First-principles data

compound; space group; method; electronic density of states near the Fermi level (within about 0.2 eV) [states/eV per atom]
Ti5Zn; P4/mmm; LDA; 1.487
Nb3W5; Im-3m; HSE06; 0.426